First-principles data

Sn4CuAuNi2 (P-3m1) by LDA (VWN) => calculated band gap 0.00 eV
InB3AsSb3 (Amm2) by LDA => calculated band gap 0.00 eV
Sc4Sb2BiP (P-3m1) by HSE06 => calculated band gap 0.00 eV
HP1-SiS2 (P21/c), +3.6% shear strain between [010] and [100] by GW (G0W0 from r2SCAN) => calculated band gap 5.03 eV